Simulation summary

[r2SCAN] cubic GaAs, F incorporated on the As sublattice: shortest F–Ga bond length, q = +2 = 2.05 Å, F displacement from the ideal lattice site, charge state +2 = 0.80 Å, shortest F–Ga bond length, q = 0 = 2.04 Å, F displacement from the ideal lattice site, charge state 0 = 1.11 Å